Q: What does r²SCAN with a full core hole give for a hydroxyl's O at interstitial H (charge +1) in amorphous 1:1:2 indium-gallium-zinc oxide (remark: such values missed their lab check; a learned potential made the glass; some sites include a lasting rearrangement of the glass)?
A: The defect-induced shift of the O K-edge XANES centroid for the same atom (mean of the 3 sites with 1 In + 1 Ga coordination) is 0.84 eV, the centroid shift of the O K-edge X-ray absorption, same atom with versus without the defect, mean over 3 sites bonded to 1 In, 1 Ga and 1 Zn is 1.03 eV, the defect-induced shift of the O K-edge XANES centroid for the same atom (mean of the 9 sites with 1 In + 2 Zn coordination) is 0.86 eV and the average defect-induced shift in the spectral centroid of the O K edge, same atom with and without the defect, for the 3 absorbing sites bonded to 3 Zn is 0.91 eV.

Q: What does r2SCAN give for a Ga atom (bonded to 4 O; 3.71 Å from the defect) at an O vacancy with one H 2.3 Å away (charge -1; as H on metal; the missing O was bonded to 2 Ga and 1 Zn; the metals nearest to the vacant site are Ga at 1.6 Å, Ga at 1.8 Å, Zn at 2.5 Å, Zn at 2.9 Å and Zn at 3.3 Å) in amorphous Ga-Zn oxide (Ga:Zn = 1:5) (remark: not checked against measurements; a learned potential made the glass; metals trap two of the electrons, and in HSE06 such forms are almost never as stable as charge +1; without the cell's charged background, about 0.2 eV higher per unit of positive charge; with the core hole its sign may differ)?
A: The initial-state Ga 1s binding energy relative to the average for gallium in the defect-free film is -0.26 eV and the initial-state Ga 1s core-level shift (CLS) from the same atom's binding energy in the pristine structure is 0.00 eV.

Q: What does r2SCAN give for a Zn atom (neighbours O at 1.90, 1.93 and 1.99 Å; H at 1.71 Å; nearest metal Zn at 2.90 Å; 1.71 Å from the defect) at an O vacancy holding one H (charge 0; as H on metal; the missing O was bonded to 1 Ga and 2 Zn; nearest metals Zn at 1.7 Å, Ga at 1.9 Å, Zn at 2.3 Å, Zn at 3.2 Å and Zn at 3.4 Å) in a-Ga-Zn-O (cation ratio Ga:Zn = 1:2) (remark: a learned potential made the glass; it may ionize in a larger cell; this form is never the stable one in HSE06)?
A: The s-projected atomic spin population (PAW sphere) is 0.010 electrons, the l = 1 projected spin population in the atom's PAW augmentation sphere is 0.015 electrons and the l = 2 spin population in the atom's PAW augmentation sphere is 0.008 electrons.

Task: estimate the HSE06-D3(BJ)//r²SCAN+rVV10 result for the reaction SiHCl3(g) → SiHCl2* + Cl* (dissociative adsorption; SiHCl2 goes to the Ge atom and Cl to the B atom) at the two atoms of one dimer (bare Ge and bare B) on otherwise H-terminated Ge(001)-(2×1) (2.56 nm² cell) (remark: not checked against measurements; its electronic state is in doubt).
Answer: reaction energy from separated reactants to product -1.45 eV and E(product, best site found) − E(separated reactants) -1.76 eV

Task: estimate the r²SCAN molecular dynamics result for one impact of a neutral 15 eV Ar atom on amorphous SiO2 with 4.1 Si-CH3 per nm² (incident along the normal, aimed at a point 0.1 Å from the middle of the widest gap between the top atoms, on a line that passes 1.83 Å from O 1.7 Å below the top and 1.53 Å from O 2.5 Å below the top, slab at 0 K, depths below the host's highest atom, negative above it) (remark: the total energy wasn't well conserved; one trajectory, not a mean; a learned potential made the glass).
Answer: substrate kinetic energy E_k at 1.3 fs 0.00 eV, substrate kinetic energy E_k at 8.8 fs 0.00 eV, substrate kinetic energy E_k at 16.3 fs 0.01 eV, substrate kinetic energy E_k at 23.8 fs 0.05 eV, substrate kinetic energy E_k at 32.8 fs 0.31 eV and substrate kinetic energy E_k at 41.8 fs 1.19 eV

Task: estimate the RPBE//rev-vdW-DF2 result for AlBrCl* → AlBr* + Cl* on the Al-terminated D0₂₃ ZrAl₃(110) surface (remark: this method puts whole depositions too far uphill).
Answer: energy of reaction with all species adsorbed separately 0.03 eV

Q: What does HSE06 give for a vacancy of O next to interstitial H in theta-Al2O3 (space group C2/m) (charge 0, spin 1/2, on the O site with 3 Al at a mean 1.79 Å, about Cs symmetry, nucleus: O with 4 Al at 1.80 to 1.99 Å, 1.8 Å from the atom with the most spin, mean of 2 alike) (remark: this charge is never the stable one)?
A: The isotropic hyperfine parameter a for ¹⁷O is -46.0 MHz, the uniaxial hyperfine constant b of the oxygen-17 nucleus (A∥ = a + 2b) is -5.33 MHz, the ¹⁷O C_Q is -0.82 MHz, the nuclear quadrupole coupling asymmetry η is 0.42, the integrated spin magnetization in the atom's Voronoi volume is 0.041 electrons and the s-projected spin magnetization within the atom's PAW sphere is 0.005 electrons.

Q: What does LC-ωPBE-D3(BJ)/SMD//B3LYP-D4 give for the aqueous cleavage of the Ge-Si bond of Ge(OH)2-Si on an edge of a ten-atom cage cut from silicon and capped with H, as on a (100) face, with Si elsewhere (a cluster model of SiGe) by OH⁻ (3 further explicit waters, etchant at 1 mol/L, associative path) (remark: this method missed its lab check; no saddle was found, so a constrained structure stands in for it)?
A: The free energy of the second transition state (Ge–Si bond breaking) relative to the isolated reactants at 25 °C is 73.2 kJ mol⁻¹.

Task: estimate the r2SCAN result for an O atom (bonded to 2 Ga and 1 Zn; 3.24 Å from the defect) at an O vacancy with one H 2.8 Å away (charge -1; as H on metal; the missing O was bonded to 3 Ga; the metals nearest to the vacant site are Ga at 1.5 Å, Ga at 1.6 Å, Ga at 2.3 Å, Ga at 2.9 Å and Ga at 3.1 Å) in a-Ga-Zn-O (cation ratio Ga:Zn = 5:1) (remark: not checked against measurements; a learned potential made the glass; metals trap two of the electrons; without the cell's charged background, about 0.2 eV higher per unit of positive charge; with the core hole its sign may differ).
Answer: initial-state O 1s binding energy relative to the average for oxygen in the defect-free film -0.63 eV and initial-state O 1s core-level shift (CLS) from the same atom's binding energy in the pristine structure -0.08 eV

Q: What does PBE0-D3(BJ) on r²SCAN+rVV10 geometries give for one Kr atom in amorphous phase of LaAlO₃ (remark: not checked against measurements; a learned potential made the glass; in some cells the energy may include a settling of the glass, or counted from a lower form of the glass)?
A: The E(host + gas) − E(host) − E(free gas) at the most stable site (median of 5 cells) is 0.95 eV.

Q: What does HSE06 on r²SCAN geometries give for an In atom (bonded to 5 O; 2.16 Å from the defect) at an O vacancy with one H 2.5 Å away (charge -1; as H on metal; the missing O was bonded to 3 In; the metals nearest to the vacant site are In at 1.9 Å, In at 2.2 Å, In at 2.4 Å, In at 2.5 Å and Ga at 3.6 Å) in amorphous 5:1:6 indium-gallium-zinc oxide (remark: such values missed their lab check, which had only other elements; a learned potential made the glass; it may ionize in a larger cell; metals trap two of the electrons, and in HSE06 such forms are almost never as stable as charge +1; includes a lasting rearrangement of the glass)?
A: The ¹¹⁵In nuclear quadrupole coupling constant (C_Q) is -215 MHz.

Q: What does HSE06 ΔSCF on r²SCAN geometries give for a nitrogen–gallium defect pair (N_{O}–Ga_{Zr}) in monoclinic zirconium(IV) oxide (charge +2, on the O site with 3 Zr at 2.05 to 2.16 Å, atom: N with 2 O at 1.42 to 1.46 Å, 1 Ga at 1.91 Å and 1 Zr at 2.43 Å, part of the defect) (remark: such values missed their lab check)?
A: The N 1s core-level binding energy shift relative to substitutional N on the O site in charge state -1 is 6.20 eV.

Task: estimate the harmonic transition-state theory on optB88-vdW//rev-vdW-DF2 result for the reaction SiI2* → SiI* + I* on Co/Si-terminated CoSi2(110) (remark: the same calculation in rev-vdW-DF2 missed its lab check on barriers; an adsorbate has partly split).
Answer: 200 °C forward rate constant, log10(k/s⁻¹) 9.8, 300 °C forward rate constant, log10(k/s⁻¹) 10.3 and 400 °C forward rate constant, log10(k/s⁻¹) 10.6

Task: estimate the r²SCAN+rVV10 result for the etch step (*C)3Si• + BCl3(g) → (*C)3SiCl + BCl2(g) (the dangling bond taking Cl from BCl3) on 4H-SiC(0001) slab whose top-layer Si atoms are each capped with a single H (0.98 nm² cell) (remark: on the hexagonally stacked one of this polytype's two terraces).
Answer: Si-Cl distance at the transition state (a bond that the reaction forms) 2.31 Å, chlorine–boron separation in the transition state for the bond that breaks 1.99 angstrom and TS imaginary frequency (lower bound) 230 1/cm

Task: estimate the HSE06 on r²SCAN geometries result for interstitial arsenic atom at a 30° Shockley partial dislocation in Si (elemental silicon) (space group Fd3̄m) (Burgers vector 1/6⟨112⟩, line along ⟨110⟩, glide plane (111), core structure: glide set, with its core atoms paired along the line, one defect per 15.4 Å of line) (remark: the same calculation in r2SCAN missed its lab check).
Answer: E_b to the dislocation (E_b > 0 attractive), E_F − E_VBM = 0.16 eV 1.47 eV and E_b to the dislocation (E_b > 0 attractive), E_F − E_VBM = 1.11 eV 2.17 eV

Q: What does PBEsol give for Co (cobalt metal) (space group P6₃/mmc) (in uniaxial strain normal to (10-10), lateral lattice held)?
A: The minimum phonon frequency over q-points commensurate with a small supercell at a tensile strain of 12% (excluding acoustic modes at Γ, imaginary given as negative) is 2.87 THz.

Q: What does r2SCAN give for LiTaO₃ (lithium metatantalate) (space group R3c) (LiNbO3-type structure, in biaxial tension in (11-20), equal strains in the plane, free along its normal) (remark: past the first instability in r2SCAN)?
A: The average in-plane true stress at 8% biaxial strain is 14.6 GPa, the average in-plane true stress at 10% biaxial strain is 15.5 GPa, the average in-plane true stress at 12% biaxial strain is 16.4 GPa, the average in-plane true stress at 14% biaxial strain is 16.9 GPa, the average in-plane true stress at 15.2% biaxial strain is 17.0 GPa and the average in-plane true stress at 16% biaxial strain is 16.9 GPa.

Task: estimate the HSE06 (relaxed in HSE06) result for Cl on O's site in amorphous In-Ga-Zn oxide (In:Ga:Zn = 1:3:6) (at an O site originally bonded to Ga at 1.83 Å, Zn at 1.94 Å, Zn at 1.94 Å, Zn at 2.40 Å) (remark: a learned potential made the glass; not checked against measurements; one site in one model).
Answer: Fermi level, counted upwards from the conduction band minimum, at which the ion takes two electrons and parts into a neutral O vacancy and a distant ion (charge +1) 0.11 eV

Task: estimate the PBEsol result for neodymium-doped ZrO₂, antipolar orthorhombic phase (Pbca), 6.25% of cation sites doped, 1.56% of oxygen sites vacant as compensation (clamped to the polar phase's (111) plane at +2% biaxial strain, in its own lowest orientation, one quasi-random Zr30Nd2O63 cell) (remark: not checked against measurements).
Answer: shortest pseudocubic lattice parameter 5.097 angstrom, b_pc (a_pc ≤ b_pc ≤ c_pc) 5.143 angstrom and long-axis lattice parameter of the pseudocubic cell 5.305 angstrom

Q: What does r²SCAN+rVV10//rev-vdW-DF2 give for the reaction CH3C(CH3)NCCH3* → CH3C(CH3)N* + CH3C* on Al-terminated Ni2Al3(10-11) (remark: the same calculation in rev-vdW-DF2 missed its lab check)?
A: The E_TS − E_IS, with the adsorbed reactant as initial state is 0.89 eV.

Q: What does r²SCAN ΔSCF on r²SCAN+rVV10 geometries give for a surface Ti atom (bonded to 5 N, and to Cl of the adsorbate; 0.1 Å below the adsorbate-free surface's top heavy atom; one of 2 alike) beside intact adsorbed SiCl2 on clean TiN(100) surface (coverage 0.86 per nm²) (remark: its lab check passed, but had no case like this)?
A: The XPS chemical shift of Ti 2p3/2 from the substrate component is 0.02 eV, the Ti 2p3/2 BE shift from the substrate line (initial-state part only) is 0.12 eV and the Ti 2p3/2 core-level shift from the substrate line (final-state part only) is -0.10 eV.

Task: estimate the r²SCAN on r²SCAN+rVV10 geometries result for the reaction Si-O + HCl → Si-Cl + H-O of one molecule with one Si-O bond in BSG dielectric containing four boron atoms per 15 silicon atoms (represented by Si₃₀B₈O₇₂) (at one 1.62 Å bond picked as typical, with the attacked Si bonded to 4 O, and the leaving O to 2 Si at an angle of 130° to the bond) (remark: barely checked against measurements; the glass is a bond-switching model; probably about 0.2 eV too low, to judge by coupled cluster on molecules; the highest of 2 saddles).
Answer: energy of the transition state with respect to the separated reactants (free molecule and glass) 1.83 eV and E_a (from the molecule's lowest state next to the bond) 0.91 eV

Task: estimate the HSE06 on r²SCAN geometries result for a Zn atom (bonded to 4 O; 3.71 Å from the defect) at an O vacancy holding one H (charge -1; as H on metal; the missing O was bonded to 3 Ga; nearest metals Ga at 1.2 Å, Ga at 1.8 Å, Ga at 2.8 Å, Ga at 2.9 Å and Zn at 3.5 Å) in a-Ga-Zn-O (cation ratio Ga:Zn = 2:1) (remark: such values missed their lab check; a learned potential made the glass; metals trap two of the electrons; the sign means little, as η is near 1).
Answer: C_Q(⁶⁷Zn) -28.2 MHz

Q: What does transition-state theory on PBEsol give for Ni/Pd(111) (single adatom, B step, triangular microfacet) (remark: the same calculation in r2SCAN+rVV10 missed its lab check on barriers)?
A: The Γ_hop per path for step descent at 25 °C is 0.98 s⁻¹, the Γ_hop per path for step descent at 100 °C is 310 s⁻¹, the Γ_hop per path for step descent at 250 °C is 220000 s⁻¹ and the Γ_hop per path for step descent at 400 °C is 8.5e+06 s⁻¹.